DFT results

Mn4Co3CuZn8 (Fmmm, No. 69) by GGA-PBEsol (remark: doubtful: the cell and its end members may not have kept one structure) => ΔH_mix relative to MnCoZn2 (Pmmm) and MnCuZn2 (Pmmm) 3.532 meV per atom